Computed values

| Crystal | Space group | Theory | Remark | Formation energy [eV/atom] |
|---|---|---|---|---|
| Pd<sub>4</sub>ZrSc | #216 | DFT-PBE | - | -0.58 |
| PbSnBa<sub>2</sub>O<sub>6</sub> | #123 | WC | - | -2.04 |
| Nb2TiMoS8 | Cm | AM05 | doubtful: it includes the strain energy of another functional's geometry | -0.74 |
| Ga3P2As | Cm | MACE-MPA-0 (machine-learned potential) | - | -0.40 |